Computed values

Calculations on a neutral W-on-Nb antisite in NbW3 in P42/mmc (32-atom cell, Nb-rich) with r²SCAN+D3(BJ) yield an E_f of 0.0 eV. Calculations on neutral C_i in LaFeRuGe2 in I-4m2, #119 (25 atoms per supercell, pure elements as reference) with SOGGA (remark: doubtful: it includes the strain energy of another functional's geometry) yield an E_f of 1.1 eV. Calculations on neutral V_Sc in Sc4MoAl3 in I4/mmm, #139 (32 atoms per supercell, pure elements as reference) with r2SCAN yield an E_f of 3.1 eV. Calculations on neutral Ga_i in Ga4AlP4As in I-4m2, #119 (50 atoms per supercell, pure elements as reference) with MACE-MPA-0 (machine-learned potential) yield an E_f of 2.1 eV. Calculations on neutral Te on the Au site in AuSn₃Te₄ in R3m (32-atom supercell, referenced to the pure elements) with r²SCAN+SOC (remark: doubtful: it includes the strain energy of another functional's geometry) yield an E_f of 0.6 eV. With HSE06, we obtain for neutral S_i in SrSnS3 in Cmcm, #63 (30 atoms per supercell, pure elements as reference) (remark: doubtful: it includes the strain energy of another functional's geometry) an E_f of 1.5 eV. With r2SCAN, we obtain for neutral V_Ga in In6Ga in C2/m, #12 (28-atom host supercell, In-rich regime) (remark: doubtful) an E_f of 0.3 eV. Calculations on neutral V_Mn in MnRh5Cu2 in I4/mmm, #139 (32 atoms per supercell, pure elements as reference) with PBEsol (remark: doubtful: it relaxed to a cell whose proportions differ from the given one's by over 8%) yield an E_f of 2.8 eV. With AM05, we obtain for neutral Cu_i in RbCa2Cl5 in Immm, #71 (32 atoms per supercell, pure elements as reference) (remark: doubtful: it includes the strain energy of another functional's geometry) an E_f of 3.7 eV. Calculations on neutral H_i in Mg4Pt2Ag in R-3m, #166 (28 atoms per supercell, pure elements as reference) with PBEsol yield an E_f of -0.1 eV. With PET-OMat-S (machine-learned potential), we obtain for a neutral Al-on-Hf antisite in Hf2RuAl3 in R-3m (24-atom cell, from the pure elements) an E_f of 0.8 eV. With r²SCAN+D3(BJ), we obtain for neutral As_In (site 2 of 4) in In2PAs in Cm, #8 (32 atoms per supercell, pure elements as reference) an E_f of 2.2 eV.